Compound; Space group; Case; Theory; Remark; Result
Ca2VSbO6; Cmc21; (010) surface; r2SCAN meta-GGA; -; specific surface energy 0.58 J/m²
Ca2GaTaO6; P21/c; (001) surface, against: SiC; r2SCAN meta-GGA; "from the mean of two faces 2.0 eV apart; about 1.8 eV more on a face of like energy"; "semilocal IP 5.97 eV; semi-local DFT electron affinity (EA) 1.02 eV"
anatase-type ZrO2; I41/amd; -; r2SCAN meta-GGA; -; net magnetic moment μ 0.00 μB per atom
Ti10O19; C2/m; -; r2SCAN meta-GGA; the magnetic order is undecided; "largest atomic magnetic moment 0.08 μB; magnetization 0.01 T; absolute spin polarisation at the Fermi level 30 %; lowest energy among non-FM spin configurations, referenced to FM 1 meV per magnetic atom"
In2GaTe3; C2/m; interstitial H; the study of a defect (r2SCAN+rVV10, against HSE06's band edges); -; defect formation enthalpy at mid-gap EF under the growth conditions most favourable to the defect 1.43 eV
Hg4Sc3N2; P-3m1; -; r2SCAN+rVV10; -; formation enthalpy -1.11 eV/atom
Ru3GaGe2; Cmmm; -; r2SCAN meta-GGA; -; "modulus of elasticity in shear 76 GPa; Young's modulus of elasticity 206 GPa"
Rb2O; P-3m1; -; r2SCAN+rVV10; -; calculated Eg^dir 1.45 eV